KLuZnTe3 in Cmcm, (011)-oriented surface | r²SCAN+rVV10 | surface energy 0.43 J m-2